Calculated properties

| compound | symmetry | theory | result |
|---|---|---|---|
| FeRu5Al4 | P4/mmm | DFT (r2SCAN) | mean Bader basin volume (Fe) 10.0 Å³; mean Bader basin volume (Ru) 20.4 Å³; mean Bader basin volume (Al) 5.0 Å³ |
| Mo2Fe3Si | P63/mmc | DFT (r2SCAN) | mean Bader basin volume (Mo) 14.8 Å³; mean Bader basin volume (Fe) 11.1 Å³; mean Bader basin volume (Si) 13.3 Å³ |
| Rb4CaF6 | R-3c | DFT (r2SCAN) | mean Bader basin volume (Rb) 26.0 Å³; mean Bader basin volume (Ca) 11.2 Å³; mean Bader basin volume (F) 17.3 Å³ |
| LaNb2Ir2 | I4/mmm | DFT (r2SCAN) | mean Bader basin volume (La) 22.1 Å³; mean Bader basin volume (Nb) 15.3 Å³; mean Bader basin volume (Ir) 26.8 Å³ |
| MnPd8Al2 | C2/m | DFT (r2SCAN) | mean Bader basin volume (Mn) 11.2 Å³; mean Bader basin volume (Pd) 17.3 Å³; mean Bader basin volume (Al) 6.0 Å³ |
| LaPt4Zn | P-6m2 | DFT (r2SCAN) | mean Bader basin volume (La) 20.7 Å³; mean Bader basin volume (Pt) 19.5 Å³; mean Bader basin volume (Zn) 12.0 Å³ |
| antiperovskite Sc3AlC | Pm-3m | DFT (r2SCAN) | mean Bader basin volume (Sc) 11.9 Å³; mean Bader basin volume (Al) 37.7 Å³; mean Bader basin volume (C) 17.8 Å³ |
| TiMn6Sn6 | P6/mmm | DFT (r2SCAN) | mean Bader basin volume (Ti) 13.8 Å³; mean Bader basin volume (Mn) 13.6 Å³; mean Bader basin volume (Sn) 24.2 Å³ |
| EuHfGe2O7 | C2 | DFT (r2SCAN) | mean Bader basin volume (Eu) 18.3 Å³; mean Bader basin volume (Hf) 10.3 Å³; mean Bader basin volume (Ge) 7.9 Å³; mean Bader basin volume (O) 15.3 Å³ |
| BiZn2ScO6 | R3 | DFT (r2SCAN) | mean Bader basin volume (Bi) 12.5 Å³; mean Bader basin volume (Zn) 9.4 Å³; mean Bader basin volume (Sc) 8.4 Å³; mean Bader basin volume (O) 12.8 Å³ |
| NaIrCdH6 | F-43m | DFT (r2SCAN) | mean Bader basin volume (Na) 8.1 Å³; mean Bader basin volume (Ir) 18.1 Å³; mean Bader basin volume (Cd) 16.6 Å³; mean Bader basin volume (H) 6.9 Å³ |
| Ba8AsP3Br4 | R-3m | r2SCAN+rVV10 | mean Bader basin volume (Ba) 30.0 Å³; mean Bader basin volume (As) 46.3 Å³; mean Bader basin volume (P) 43.9 Å³; mean Bader basin volume (Br) 44.1 Å³ |
| YMg2Pt3 | P4/mmm | DFT (r2SCAN) | mean Bader basin volume (Y) 13.5 Å³; mean Bader basin volume (Mg) 5.5 Å³; mean Bader basin volume (Pt) 27.0 Å³ |
| Sc8Ge3SbTe4 | R-3m | DFT (r2SCAN) | mean Bader basin volume (Sc) 12.1 Å³; mean Bader basin volume (Ge) 32.8 Å³; mean Bader basin volume (Sb) 36.8 Å³; mean Bader basin volume (Te) 37.8 Å³ |
| Cs6Bi4O9 | P-1 | DFT (r2SCAN) | mean Bader basin volume (Cs) 35.6 Å³; mean Bader basin volume (Bi) 27.5 Å³; mean Bader basin volume (O) 18.2 Å³ |
| MgNbIrZn | F-43m | DFT (r2SCAN) | mean Bader basin volume (Mg) 5.2 Å³; mean Bader basin volume (Nb) 15.7 Å³; mean Bader basin volume (Ir) 25.8 Å³; mean Bader basin volume (Zn) 14.5 Å³ |